Computed values

PdPtFe2SiGe (P4mm, #99) | SCAN+rVV10 | net spin moment: 0.7 μ_B/atom
Fe-Ir compound Fe3Ir8 (C2/m, #12) | DFT (LDA) | net spin moment: 0.6 μ_B/atom
vanadium selenide VSe5 (Cmcm, #63), 2D slab, 2-layer-thick film | MS-B86bl | net spin moment: 0.2 μ_B/atom
Np4As3P (Im-3m, #229) | DFT-PBEsol | net spin moment: 1.9 μ_B/atom
Co-Fe compound Co2Fe (I4/mcm, #140), (101) surface, film thickness 8.6 Å | r2SCAN+rVV10 | net spin moment: 2.2 μ_B/atom
Mn2SSe2 (R-3m, #166) | rVV10 | net spin moment: 1.5 μ_B/atom
XA-type GaCoMn2, (110) surface, film thickness 6.0 Å | N12 (remark: doubtful) | net spin moment: 1.1 μ_B/atom
Pt3Au2, (0001) film, about 12 Å thick ({111} on the underlying cubic axes), with Ni for the outermost Pt | DFT-PBEsol (remark: doubtful) | net spin moment: 0.2 μ_B/atom
Fe-Ni compound Fe5Ni7 (Cmmm, #65) | DFT-r2SCAN | net spin moment: 1.6 μ_B/atom
PuOF (P4/nmm, #129), (100) surface, film thickness 3.9 Å | DFT-PBEsol | net spin moment: 1.7 μ_B/atom
CaFe2Si2 (Fmmm) | DFT-r2SCAN | net spin moment: 0.8 μ_B/atom
Mn-Au-Ag compound MnAu4Ag (P4/mmm, #123) | BEEF-vdW (remark: not the ground state) | net spin moment: 0.7 μ_B/atom
Fe-Co-Pt compound FeCoPt (P-6m2, #187) | SCAN+rVV10 | net spin moment: 1.7 μ_B/atom
Ca-Co-Ga compound Ca3Co4Ga2 (C2/m, #12), (110) surface, film thickness 7.6 Å | DFT-PBEsol | net spin moment: 0.3 μ_B/atom
Fe5Ni6Ge (Immm) | DFT-PBEsol | net spin moment: 1.3 μ_B/atom
Co-Cu compound CoCu4, (0001) surface slab, thickness ≈ 10 Å, indexed as {111} in the underlying cubic cell, Ru substituted for the outermost Cu | MS-B86bl | net spin moment: 0.4 μ_B/atom
U2N2Te (I4/mmm) | mBEEF | net spin moment: 0.8 μ_B/atom
IrCoGe2 (Fm-3m), (110) surface, 4.2 Å film | DFT-HSE06 | net spin moment: 0.5 μ_B/atom
CoTeMoO6 (P21212, #18), 2D slab, 1L nanosheet | rVV10 (remark: not the ground state) | net spin moment: 0.3 μ_B/atom
Ti-Ir-Co compound Ti4Ir2Co (R-3m, #166), (10-11) surface, film thickness 10.9 Å | r2SCAN+rVV10 (remark: doubtful: the run may have ended in a false, metastable or unconverged electronic or spin state) | net spin moment: 0.2 μ_B/atom
CrFe2Rh (I4/mmm) | OFR2 (remark: doubtful) | net spin moment: 0.7 μ_B/atom
V-Pt compound VPt7 (I4/mmm, #139), (100) surface, film thickness 5.8 Å | DFT (LDA) | net spin moment: 0.1 μ_B/atom
Fe-Ir compound Fe5Ir (Cmmm, #65), (010) surface, film thickness 8.6 Å | DFT-r2SCAN | net spin moment: 2.7 μ_B/atom
molybdenum manganese iridium silicide MoMnIrSi (F-43m, #216), (110) surface, film thickness 4.2 Å | vdW-DF (remark: doubtful) | net spin moment: 0.6 μ_B/atom
iron germanide FeGe2, (100) surface slab, approx. thickness 9 Å, Si instead of the outermost Ge | DFT-HSE06 | net spin moment: 0.7 μ_B/atom
barium iridium oxide Ba3IrO6, (010) surface slab, around 12 Å in thickness, indices relative to the ordered structure's axes, outermost O exchanged for Se | DFT-PBEsol | net spin moment: 0.2 μ_B/atom
CoCu2Sr2O2S2 (I4/mmm, #139), (100) surface, film thickness 7.6 Å | DFT-HSE06 | net spin moment: 0.3 μ_B/atom
La3Co3Sb (P63/m) | DFT-r2SCAN | net spin moment: 0.4 μ_B/atom
Fe-Co-Pd compound FeCo3Pd2 (P-3m1, #164), (10-10) surface, film thickness 9.1 Å | DFT-PBEsol | net spin moment: 1.4 μ_B/atom
scandium manganese germanide Sc2Mn3Ge (P63/mmc, #194), (10-10) surface, film thickness 8.5 Å | DFT-PBEsol | net spin moment: 0.3 μ_B/atom
potassium nickel oxide K2NiO2 (I4/mmm, #139), (110) surface, film thickness 8.3 Å | DFT-HSE06 | net spin moment: 0.4 μ_B/atom
lead iron hafnium oxide PbFe2HfO6 (Pmn21, #31), (010) surface, film thickness 11.1 Å | r2SCAN+rVV10 (remark: not the ground state) | net spin moment: 1.0 μ_B/atom